Simulation summary

Task: estimate the r2SCAN+SOC result for NaAuThSe3 in Cmcm.
Answer: valence spin splitting 0.00 meV, valence spin splitting coefficient α 0.00 eV Å, conduction spin splitting 0.00 meV and conduction spin splitting coefficient α 0.00 eV Å

Task: estimate the r2SCAN+SOC result for LiNbO3 in C2/c.
Answer: valence spin splitting 0.00 meV, valence spin splitting coefficient α 0.00 eV Å, conduction spin splitting 0.00 meV and conduction spin splitting coefficient α 0.00 eV Å

Task: estimate the r2SCAN+SOC result for γ-anhydrous borax in No. 2.
Answer: valence spin splitting 0.00 meV, valence spin splitting coefficient α 0.00 eV Å, conduction spin splitting 0.00 meV and conduction spin splitting coefficient α 0.00 eV Å

Task: estimate the r2SCAN+SOC result for AlAsO4 in I41md.
Answer: valence spin splitting 0.00 meV and conduction spin splitting 0.00 meV

Task: estimate the r2SCAN+SOC result for Rb₂ZrTe₃O₁₂ in No. 166.
Answer: valence spin splitting 0.00 meV, valence spin splitting coefficient α 0.00 eV Å, conduction spin splitting 0.00 meV and conduction spin splitting coefficient α 0.00 eV Å

Q: What does r2SCAN+SOC give for 2H-tungsten ditelluride in No. 194?
A: The valence spin splitting is 0.00 meV, the valence spin splitting coefficient α is 0.00 eV Å, the conduction spin splitting is 0.00 meV and the conduction spin splitting coefficient α is 0.00 eV Å.

Q: What does r2SCAN+SOC give for TlSc₂F₇ in No. 65?
A: The valence spin splitting is 0.00 meV, the valence spin splitting coefficient α is 0.00 eV Å, the conduction spin splitting is 0.00 meV and the conduction spin splitting coefficient α is 0.00 eV Å.

Task: estimate the r2SCAN+SOC result for RbSr₂IO₆ in No. 148.
Answer: valence spin splitting 0.00 meV, valence spin splitting coefficient α 0.00 eV Å, conduction spin splitting 0.00 meV and conduction spin splitting coefficient α 0.00 eV Å

Q: What does r2SCAN+SOC give for BaAlBrCl4 in C2/m?
A: The valence spin splitting is 0.00 meV, the valence spin splitting coefficient α is 0.00 eV Å, the conduction spin splitting is 0.00 meV and the conduction spin splitting coefficient α is 0.00 eV Å.

Q: What does r2SCAN+SOC give for Fr₃Hg₂Cl₇ in No. 139?
A: The valence spin splitting is 0.00 meV, the valence spin splitting coefficient α is 0.00 eV Å, the conduction spin splitting is 0.00 meV and the conduction spin splitting coefficient α is 0.00 eV Å.

Q: What does r2SCAN+SOC give for Rb₃Mg₂Cl₇ in No. 139?
A: The valence spin splitting is 0.00 meV, the valence spin splitting coefficient α is 0.00 eV Å, the conduction spin splitting is 0.00 meV and the conduction spin splitting coefficient α is 0.00 eV Å.

Task: estimate the r2SCAN+SOC result for C₁₄H₁₉NO₂ in No. 4.
Answer: valence spin splitting 0.00 meV and conduction spin splitting 0.00 meV

Q: What does r2SCAN+SOC give for La2LuRhO6 in P21/c?
A: The valence spin splitting is 0.00 meV, the valence spin splitting coefficient α is 0.00 eV Å, the conduction spin splitting is 0.00 meV and the conduction spin splitting coefficient α is 0.00 eV Å.

Q: What does r2SCAN+SOC give for BaAl₂Ti₂O₈ in No. 147?
A: The valence spin splitting is 0.00 meV, the valence spin splitting coefficient α is 0.00 eV Å, the conduction spin splitting is 0.00 meV and the conduction spin splitting coefficient α is 0.00 eV Å.

Task: estimate the r2SCAN+SOC result for SrCr₂O₇ (strontium dichromate) in No. 137.
Answer: valence spin splitting 0.00 meV, valence spin splitting coefficient α 0.00 eV Å, conduction spin splitting 0.00 meV and conduction spin splitting coefficient α 0.00 eV Å

Q: What does r2SCAN+SOC give for Ra2SrUO6 in P21/c?
A: The valence spin splitting is 0.00 meV, the valence spin splitting coefficient α is 0.00 eV Å, the conduction spin splitting is 0.00 meV and the conduction spin splitting coefficient α is 0.00 eV Å.